Computed values

Crystal & Symmetry & Functional & Mean atomic volume [Å3/atom] \\
\hline
Pr2Cu2O5 & Pbam & DFT (r2SCAN) & 12.2 \\
La$_{4}$Au$_{9}$Al$_{13}$ & #187 & DFT (r2SCAN) & 19.6 \\